First-principles data

Calculations on intact adsorbed AlMe3 on bare, unpassivated amorphous Al2O3 (surface coverage 0.90 nm⁻²) with r2SCAN on r2SCAN+rVV10 geometries (remark: one small patch, and a learned potential made the glass; at best metastable, as a reacted form is lower) yield a vacuum level (VL) shift due to the adsorbate, referenced to the adsorbate-free surface of -0.33 eV.
Calculations on Ga-doped Zn2SnO4 (P4122) with 3.12% of the Zn sites substituted (7.7×10²⁰ cm⁻³) (neutral dopant in a periodic supercell, site coordinated by 6 O, undoped r2SCAN lattice parameters, site symmetry 2, without SOC) with DFT-r2SCAN (remark: not checked against measurements; another form is close in energy, and other methods may prefer it) yield a Fermi level relative to the conduction band minimum of 0.968 eV.